With DFT-r2SCAN, we obtain for BaGeTeO6 [P312] a maximum electromechanical coupling coefficient k_t² of 0.0 %, a maximum longitudinal piezoelectric strain coefficient of 1.0 pC/N, a largest e33 over all crystal orientations of 0.09 C/m2, a maximum effective transverse piezoelectric coefficient e31,f of 0.16 C/m2, a largest g33 over all crystal orientations of 11.0 mV m/N and a maximum piezoelectric energy-harvesting FOM (e31,f)²/(ε_0ε_r) of 0.3 GPa.
Calculations on KNaNb2O6 [R3] with r2SCAN+rVV10 yield a maximum electromechanical coupling coefficient k_t² of 47.6 %, a maximum longitudinal piezoelectric strain coefficient of 160.0 pC/N, a largest e33 over all crystal orientations of 7.64 C/m2, a maximum effective transverse piezoelectric coefficient e31,f of 11.77 C/m2, a largest g33 over all crystal orientations of 89.9 mV m/N and a maximum piezoelectric energy-harvesting FOM (e31,f)²/(ε_0ε_r) of 98.1 GPa.
With DFT-r2SCAN, we obtain for Ba2ScO3F [I4mm] a maximum electromechanical coupling coefficient k_t² of 9.2 %, a maximum longitudinal piezoelectric strain coefficient of 11.2 pC/N, a largest e33 over all crystal orientations of 1.27 C/m2, a maximum effective transverse piezoelectric coefficient e31,f of 0.55 C/m2, a largest g33 over all crystal orientations of 90.7 mV m/N and a maximum piezoelectric energy-harvesting FOM (e31,f)²/(ε_0ε_r) of 2.5 GPa.
Calculations on KBH4 [F-43m, #216] with DFT-r2SCAN yield a maximum electromechanical coupling coefficient k_t² of 4.7 %, a maximum longitudinal piezoelectric strain coefficient of 14.7 pC/N, a largest e33 over all crystal orientations of 0.18 C/m2, a maximum effective transverse piezoelectric coefficient e31,f of 0.16 C/m2, a largest g33 over all crystal orientations of 402.0 mV m/N and a maximum piezoelectric energy-harvesting FOM (e31,f)²/(ε_0ε_r) of 0.8 GPa.
With DFT-r2SCAN, we obtain for CsAlF4 [P-62m, #189] a maximum electromechanical coupling coefficient k_t² of 0.1 %, a maximum longitudinal piezoelectric strain coefficient of 1.5 pC/N, a largest e33 over all crystal orientations of 0.06 C/m2, a maximum effective transverse piezoelectric coefficient e31,f of 0.08 C/m2, a largest g33 over all crystal orientations of 29.9 mV m/N and a maximum piezoelectric energy-harvesting FOM (e31,f)²/(ε_0ε_r) of 0.1 GPa.
With DFT-r2SCAN, we obtain for KIO3 [R3c, #161] a maximum electromechanical coupling coefficient k_t² of 46.9 %, a maximum longitudinal piezoelectric strain coefficient of 73.3 pC/N, a largest e33 over all crystal orientations of 1.36 C/m2, a maximum effective transverse piezoelectric coefficient e31,f of 0.58 C/m2, a largest g33 over all crystal orientations of 435.4 mV m/N and a maximum piezoelectric energy-harvesting FOM (e31,f)²/(ε_0ε_r) of 2.2 GPa.
Calculations on delta-TaON with DFT-r2SCAN yield a maximum electromechanical coupling coefficient k_t² of 5.8 %, a maximum longitudinal piezoelectric strain coefficient of 14.0 pC/N, a largest e33 over all crystal orientations of 2.18 C/m2, a maximum effective transverse piezoelectric coefficient e31,f of 1.71 C/m2, a largest g33 over all crystal orientations of 44.3 mV m/N and a maximum piezoelectric energy-harvesting FOM (e31,f)²/(ε_0ε_r) of 9.6 GPa.
With DFT-r2SCAN, we obtain for Rb3Nb3O6(BO3)2 [P31m, #157] a maximum electromechanical coupling coefficient k_t² of 45.4 %, a maximum longitudinal piezoelectric strain coefficient of 35.9 pC/N, a largest e33 over all crystal orientations of 3.31 C/m2, a maximum effective transverse piezoelectric coefficient e31,f of 2.01 C/m2, a largest g33 over all crystal orientations of 152.0 mV m/N and a maximum piezoelectric energy-harvesting FOM (e31,f)²/(ε_0ε_r) of 19.0 GPa.
Calculations on Ca2SbO3(OH)3 [Pmn21, #31] with DFT-r2SCAN yield a maximum electromechanical coupling coefficient k_t² of 10.6 %, a maximum longitudinal piezoelectric strain coefficient of 7.7 pC/N, a largest e33 over all crystal orientations of 1.31 C/m2, a maximum effective transverse piezoelectric coefficient e31,f of 0.31 C/m2, a largest g33 over all crystal orientations of 77.3 mV m/N and a maximum piezoelectric energy-harvesting FOM (e31,f)²/(ε_0ε_r) of 1.1 GPa.
With DFT-r2SCAN, we obtain for beta-GaO(OH) [Pmn21] a maximum electromechanical coupling coefficient k_t² of 11.3 %, a maximum longitudinal piezoelectric strain coefficient of 7.8 pC/N, a largest e33 over all crystal orientations of 2.01 C/m2, a maximum effective transverse piezoelectric coefficient e31,f of 1.09 C/m2, a largest g33 over all crystal orientations of 60.5 mV m/N and a maximum piezoelectric energy-harvesting FOM (e31,f)²/(ε_0ε_r) of 13.0 GPa.
With r2SCAN+rVV10, we obtain for LiAl2Se3I [Cm, #8] a maximum electromechanical coupling coefficient k_t² of 0.8 %, a maximum longitudinal piezoelectric strain coefficient of 4.8 pC/N, a largest e33 over all crystal orientations of 0.17 C/m2, a largest g33 over all crystal orientations of 82.4 mV m/N, a hydrostatic charge constant (dh) of 3.2 pC/N and a largest shear component of the piezoelectric tensor dij of 10.9 pC/N.
With r2SCAN+rVV10, we obtain for NaAlS2 [Pna21, #33] a maximum electromechanical coupling coefficient k_t² of 15.1 %, a largest e33 over all crystal orientations of 0.77 C/m2, a maximum effective transverse piezoelectric coefficient e31,f of 1.06 C/m2, a maximum piezoelectric energy-harvesting FOM (e31,f)²/(ε_0ε_r) of 14.6 GPa and a k²_max (thickness-shear mode) of 25.3 %.